Simulation summary

Crystal & Space group & System & Method & Remark & Result \\
\hline
α-quartz SiO2 & P3221 & N on O's site next to Sn on Si's site, charge -1 & r2SCAN & such values missed their lab check & initial-state Si 2p binding-energy shift from the perfect crystal (one atom 4.0 Å from the defect's centre) -1.06 eV \\
non-crystalline In–Ga–Zn oxide with [In]:[Ga]:[Zn] = 4:1:1 & - & O atom (bonded to 4 In; 3.58 Å from the defect) at an O vacancy holding one H (charge -1; as H on metal; the missing O was bonded to 2 In, 1 Ga and 1 Zn; nearest metals Zn at 1.8 Å, In at 1.8 Å, Zn at 2.5 Å, In at 2.7 Å and In at 3.5 Å) & r2SCAN & not checked against measurements; a learned potential made the glass; it may ionize in a larger cell; metals trap two of the electrons, and in HSE06 such forms are almost never as stable as charge +1; without the cell's charged background, about 0.2 eV higher per unit of positive charge; with the core hole its sign may differ & initial-state O 1s binding-energy shift (relative to its element's mean in the defect-free film) -0.20 eV; initial-state O 1s binding-energy shift (relative to the same atom without the defect) 0.11 eV \\
otherwise hydrogen-covered (0001) face of 4H-SiC with bilayer steps & - & reaction GeH4(g) → GeH3* + H* (dissociative adsorption; GeH3 goes to the C atom and H to the Si atom) at an atom of a step's edge and the lower terrace's nearest (bare C and bare Si), surface cell area 2.62 nm² & HSE06-D3(BJ)//r²SCAN+rVV10 & not checked against measurements & adsorption energy before reaction (negative if bound) -0.34 eV; reaction energy (from the separated reactants to the product) -3.49 eV \\
F⁻-assisted Ge–Si bond oxidation by H2O2 in water for the GeH2(SiH3)-SiH3 cluster model of SiGe & - & 3 additional explicit water molecules, 1 M preassociated etchant, stepwise oxidation & ωB97M-V/SMD//B3LYP-D4 & this method missed its lab check; no saddle was found, so a constrained structure stands in for it & electronic energy of the third transition state relative to the separated reactants (Si-O forms) 15.0 kJ/mol \\